Computed values

formula & system & functional & remark & result \\
\hline
amorphous InGaZnO$_4$ & O atom (neighbours Ga at 1.85 Å (which has 4 O), In at 2.19 Å (6 O), In at 2.23 Å (6 O), In at 2.63 Å (6 O); 3.93 Å from the defect) at an O vacancy (charge +2; the missing O was bonded to 2 Ga and 1 Zn; nearest metals Ga at 2.3 Å, Zn at 2.4 Å, Ga at 2.4 Å, Ga at 3.1 Å and In at 3.5 Å), 1 eV smearing, energy calibration from the experimental ZnO peak position & r2SCAN with half a core hole & such values missed their lab check; a learned potential made the glass & O K-edge NEXAFS peak position (5th of 5) 545.8 eV \\
non-crystalline SiO$_2$ with 4.1 surface OH groups per square nanometer & reaction O-H* + RuO4 → O-RuO3(OH)* at a full inhibitor layer of methanesulfonic acid (bound by MeSO3H + OH* → CH3SO3* + H2O; 3.4 per nm²), less one molecule per cell,, simulation cell cross-section 1.45 nm² & ωB97M-V//r2SCAN+rVV10 & not checked against measurements; its electronic state is in doubt; one patch of a glass that a learned potential made; the slab has a lower form & adsorbed-product state energy with respect to the isolated reactants 0.71 eV \\
MoCl$_4$ adsorbed on the Mo(110) surface precovered with 8.0 × 10^14 Cl atoms/cm² & cell cross-section 1.12 nm^2 & rev-vdW-DF2 & the layer rearranges into a higher form than its reference, and a lower one may exist; an adsorbed state may be short-lived & Bader net charge Q$_{ads}$ -1.01 e; adsorption-induced work function change 0.51 eV; top harmonic vibrational frequency of the adsorbed species 364 1/cm \\
3-layer stack of WSi2N4 in AbBcBbA CaAbAaC AcCbCcA stacking & stacking sequence read from the bottom up, capital letters denote anions & DFT-LDA & not checked against measurements & lattice const. (fixed to the 1L value) 2.885 angstrom; Δφ (electrostatic potential in vacuum, above minus below) -139.6 mV; out-of-plane dipole moment per unit area P_2D (positive upward) -1.236 pC/m \\
amorphous HfO2 with 6.7 OH per nm² & reaction O-H* + Hf(NEtMe)4 → O-Hf(NEtMe)3* + HNEtMe (Hf(NEtMe)4 = tetrakis(ethylmethylamido)hafnium) at a full inhibitor layer of (dimethylamino)trimethylsilane (bound by SiMe3(NMe2) + H* → SiC3H9* + C2H7N; 2.5 per nm²), 1.19 nm² cell & ωB97M-V//r2SCAN+rVV10 & not checked against measurements; a surface atom is drawn up, over an unknown barrier; one patch of a glass that a learned potential made & adsorbed-product state energy with respect to the isolated reactants -0.53 eV \\
Si impurity at the (20$\bar{2}$1) symmetric tilt boundary with [1$\bar{2}$10] tilt axis in hexagonal close-packed Ru & solute coverage of one atom per 0.72 nm² & r2SCAN meta-GGA & this method missed its lab check & E$_{seg}$,min (from a bulk Ru substitutional site, negative if bound) -0.66 eV \\
InMe3 adsorbed on Si(100)-(2×1), with one NH2 and one H on each dimer, and every NH2 on the same side of the row & molecular adsorbate, areal density 0.85 nm⁻² & r2SCAN+rVV10 & - & sum of the net atomic Bader charges over the adsorbate -0.09 e; adsorption-induced change in vacuum level, ΔE$_{vac}$ 0.66 eV \\
the gas-phase silylation Ni(tmeda)Cl2 + Si2H6 → Ni(tmeda)(SiH3)Cl + SiH3Cl & tmeda: tetramethylethylenediamine & ωB97X-D3(BJ) & - & standard entropy of activation at 298 K (p° = 1 bar) on the triplet surface with respect to infinitely separated reactants -189.8 J/(mol K); zero-point correction to the triplet barrier height measured from the separated reactants 8.0 kJ mol⁻¹ \\